Calculated properties

r²SCAN+rVV10 run on Cs2(N3)Br [#139] finished: ρ = 3.90 g cm⁻³, energy relative to competing phases = 15 meV per atom, cohesive energy of the solid = 3.75 eV/atom
r²SCAN run on ThTeS [#189] finished: modulus of rigidity (G) = 39 GPa, Young's modulus (Y) = 102 GPa
RPBE run on Pt3Hg2Zn2 [C2/m], (001) surface (remark: relaxed again to a volume 12% larger than its try's) finished: Ead of H using RPBE = 0.11 eV, Ead of S using RPBE = -0.10 eV, DFT-RPBE ΔΔE_ads(H − S) = 0.21 eV
PBEsol run on Ta13W6Pb [#139] finished: magnetization M = 0.0 μB per atom